Calculated properties

- Fe₂Pd₂Ni₃Pt₃ in P1, triclinic: r2SCAN meta-GGA near-Fermi-level density of states (DOS, window half-width ≈ 0.4 eV) 0.743 states/eV per atom, electron spin polarization in an energy window around EF -55.49 %, largest local spin magnetic moment μ_spin 3.328 μ_B, enthalpy of mixing ΔH_mix from the P1̄ end members FePdNi₃ and FePdPt₃ -35.27 meV per atom
- Nb₂Co₃Cu in Ama2, orthorhombic: r2SCAN meta-GGA near-Fermi-level density of states (DOS, window half-width ≈ 0.4 eV) 0.868 states/eV per atom, electron spin polarization in an energy window around EF -3.49 %, largest local spin magnetic moment μ_spin 1.803 μ_B
- Sn₇C in P4̄m2, tetragonal: DFT-LDA near-Fermi-level density of states (DOS, window half-width ≈ 0.4 eV) 0.276 states/eV per atom
- MgLa₂MnC in P4/mmm, tetragonal, Ge_C center, 1 in every 6 substituted: GGA-PBEsol near-Fermi-level density of states (DOS, window half-width ≈ 0.4 eV) 0.849 states/eV per atom, electron spin polarization in an energy window around EF -27.71 %, net μ_spin per cell 8.468 μ_B, largest local spin magnetic moment μ_spin 2.119 μ_B
- Ba₅Sn₂Bi in Fmmm, orthorhombic, P_Bi center, 1 in every 4 substituted: GGA-PBEsol near-Fermi-level density of states (DOS, window half-width ≈ 0.4 eV) 0.601 states/eV per atom
- Ta₃TiPt₂Al₆ in P3m1, trigonal: GGA-PBEsol near-Fermi-level density of states (DOS, window half-width ≈ 0.4 eV) 0.540 states/eV per atom, enthalpy of mixing ΔH_mix from the P63/mmc end members Ta₂PtAl₃ and Ti₂PtAl₃ 6.920 meV per atom
- PbSnRu2O6 in R3, V substituting for Ru (site 1 of 2), 1 in 6: r2SCAN meta-GGA near-Fermi-level density of states (DOS, window half-width ≈ 0.4 eV) 0.371 states/eV per atom, electron spin polarization in an energy window around EF -74.52 %, net μ_spin per cell 5 μ_B, largest local spin magnetic moment μ_spin 0.844 μ_B
- TaBi6O12 in R-3: GGA-PBEsol (remark: doubtful: a reported test of magnetic order or of stability may not show what is said of it) near-Fermi-level density of states (DOS, window half-width ≈ 0.4 eV) 0.422 states/eV per atom
- ordered Cd₀.₈Hg₀.₂O in C2/m, monoclinic, S_O center (next to 6 Cd), 1 in every 15 substituted: v2-sregTM near-Fermi-level density of states (DOS, window half-width ≈ 0.4 eV) 0.303 states/eV per atom
- Ti₂MnIr₂NiAl₂ in P4̄m2, tetragonal, Au_Ir center (site 1 of 2), 1 in every 8 substituted: HISS near-Fermi-level density of states (DOS, window half-width ≈ 0.4 eV) 0.208 states/eV per atom
- NbMoS₂Se₂ in Pm, monoclinic, As_Se center (site 4 of 4), 1 in every 8 substituted: rVV10 near-Fermi-level density of states (DOS, window half-width ≈ 0.4 eV) 0.433 states/eV per atom
- Pd₇Al₃ in P1̄, triclinic: GGA-PBEsol near-Fermi-level density of states (DOS, window half-width ≈ 0.4 eV) 0.316 states/eV per atom
- TaV2SnS8 in P2/m, In substituting for V (site 2 of 2), 1 in 4: r2SCAN+D3(BJ)-ATM near-Fermi-level density of states (DOS, window half-width ≈ 0.4 eV) 0.308 states/eV per atom, electron spin polarization in an energy window around EF 75.73 %, net μ_spin per cell 3.989 μ_B, largest local spin magnetic moment μ_spin 1.636 μ_B
- WReS₃Se, atomically thin sheet: r2SCAN+SOC near-Fermi-level density of states (DOS, window half-width ≈ 0.4 eV) 0.386 states/eV per atom
- Zr2MnPt9 in P4/mmm, neutral N interstitial, 24-atom cell: r2SCAN meta-GGA near-Fermi-level density of states (DOS, window half-width ≈ 0.4 eV) 0.387 states/eV per atom, electron spin polarization in an energy window around EF 0.17 %, net μ_spin per cell 9.112 μ_B
- TaNbMoAl₉ in Fmm2, orthorhombic: SOGGA near-Fermi-level density of states (DOS, window half-width ≈ 0.4 eV) 0.328 states/eV per atom
- La₂PtAl₃ in R3̄m, rhombohedral, v_La× center, simulation box of 24 atoms: rMS-RPBEl near-Fermi-level density of states (DOS, window half-width ≈ 0.4 eV) 0.594 states/eV per atom
- CuIn in C2/m, Hg substituting for In (next to 6 Cu and 6 In), 1 in 15: DFT-LDA near-Fermi-level density of states (DOS, window half-width ≈ 0.4 eV) 0.239 states/eV per atom
- TiPt₅P in P4/mmm, tetragonal, Te_P center, 1 in every 4 substituted: r2SCAN meta-GGA near-Fermi-level density of states (DOS, window half-width ≈ 0.4 eV) 0.645 states/eV per atom
- Mo₂V₂S₇Se in P1, triclinic, Sb_S center (site 1 of 7), 1 in every 14 substituted: HSE06+D3(BJ) near-Fermi-level density of states (DOS, window half-width ≈ 0.4 eV) 0.289 states/eV per atom
- Si8GeCSn6 in Cm: r2SCAN meta-GGA near-Fermi-level density of states (DOS, window half-width ≈ 0.4 eV) 0.087 states/eV per atom, enthalpy of mixing ΔH_mix from the P3m1 end members Si₄GeSn₃ and Si₄CSn₃ -3.831 meV per atom
- Sc₆Sb₂P in P6̄2m, hexagonal: vdW-DF-cx near-Fermi-level density of states (DOS, window half-width ≈ 0.4 eV) 1.205 states/eV per atom, G_VRH 56.08 GPa, Hill Young's modulus EH 138.6 GPa, C11 159.4 GPa, C12 51.73 GPa, C13 55.45 GPa
- WMoRuNi in Pmmm, orthorhombic, W_Ni× center, simulation box of 32 atoms: GGA-PBEsol near-Fermi-level density of states (DOS, window half-width ≈ 0.4 eV) 0.720 states/eV per atom
- ZrPd₃Ge₂ in Pmc2₁, orthorhombic, Ti_Zr center, 1 in every 4 substituted: HSEsol near-Fermi-level density of states (DOS, window half-width ≈ 0.4 eV) 0.422 states/eV per atom